Ce2Co2SiGeH2 in P4mm
functional: DFT (PBEsol)
lattice constant a: 3.926 Å
lattice constant c: 7.248 Å
density: 7.446 g/cm³
mean distance to the nearest neighbour: 2.318 Å

Mg5S3Se2 in Cm
functional: DFT (PBEsol)
theoretical band gap: 2.72 eV

α-NbO<sub>2</sub>, at 1.5 GPa
functional: r2SCAN meta-GGA
remark: without LO-TO splitting
highest zone-center phonon: 783 cm⁻¹

intermetallic RuNi<sub>2</sub>Al<sub>3</sub> in P-3m1, no. 164
functional: PBEsol+DMFT
largest lasting moment of a d shell in the paramagnet: 0.090 μB
largest instantaneous moment of a d shell: 1.349 μB
mass enhancement of the quasiparticles: 1.190

yttrium nickel antimonide (YNiSb) in F-43m, no. 216, +1.6% biaxial strain in the (001) plane, other dimensions held
functional: DFT (PBEsol)
remark: doubtful: the gap is so narrow that the bands may be inverted
hole mass (harmonic mean over directions): 0.245 m_e

C<sub>6</sub>H<sub>8</sub>O<sub>4</sub> in P1, no. 1, at 2 GPa
functional: r²SCAN+D3(BJ)
remark: doubtful
electron effective mass: 2.56 electron masses

intermetallic SrCoHgGa<sub>2</sub> in P4/mmm, no. 123
functional: optB88-vdW+SOC
density of states within about 0.2 eV of the Fermi level: 0.634 states/eV per atom

intermetallic CoNi<sub>3</sub>In<sub>2</sub> in Cm, no. 8
functional: DFT (PBEsol)
volume: 13.5 Å³ per atom